Simulation summary

Calculations on an isolated Ru adatom on Cu(100) with 25% Ge in the top layer with r2SCAN+rVV10 (remark: the adatom is metastable, as it's lower once it enters or rearranges the surface; functionals disagree on its spin; the added element's arrangement is assumed) yield a shortest interatomic distance to Ge at the equilibrium adsorption site (lowest in energy) of 2.36 angstrom, a z$_{ad}$ − z$_{top}$(clean) at the lowest-energy site of 1.49 angstrom, a Bader charge at the most stable site of -0.09 e and a Hirshfeld spin moment (absolute value) of the adsorbed atom at its global-minimum adsorption site of 1.92 μB. With GGA-PBEsol, we obtain for Rh/Rh(111), single adatom at a B-type step with alternating Rh and Ge edge atoms (remark: the adatom is metastable, as it's lower once it enters or rearranges the surface; the added element's arrangement is assumed) a first-neighbor distance to Ge at the foot of the step of 2.39 angstrom, a QTAIM charge at the foot of the step of -0.12 e and a magnitude of the Hirshfeld spin moment at the step's foot of 0.00 μB.